First-principles data

initially bare amorphous HfO2 surface with O replaced by 2 Br (0.8 per nm²), recoil ejection of HfBr from the surface, whole HfBr group kicked away from the surface along its normal, ligands shared with neighbours included, 5 Hf-O and 1 Br-Hf surface bonds, Hf 1.65 Å below the topmost atom, 1.19 nm² slab cell at 0 K; r2SCAN meta-GGA (remark: a learned potential made the glass); mean Bader charge on the bonded O neighbors before the kick: -1.27 e